Computed values

compound & system & functional & remark & result \\
\hline
initially clean anatase TiO$_2$(101) after adsorption of 0.9 HCl/nm² & 1.16 nm² surface cell & RPBE//r2SCAN+rVV10 & - & vacuum level shift relative to the unmodified surface, referenced to the electrostatic potential deep in the slab 0.29 eV \\
chlorine-passivated Si(100)-2×1 surface with a single Cl on every dimer atom & I atom (in HfI3; bonded to Hf; one of 3 alike) of reacted HfI4 (split into ClHfI3 (with Cl from the slab, with no bond to the surface) and I (on Si)), θ = 0.85 nm⁻² & r2SCAN ΔSCF on r2SCAN+rVV10 geometries & its lab check passed, but had no case like this; other products may be lower & E$_B$(I 3d5/2) (adsorbate-free surface E$_{vac}$ = 0, calibrated to one experimental line) 625.40 eV \\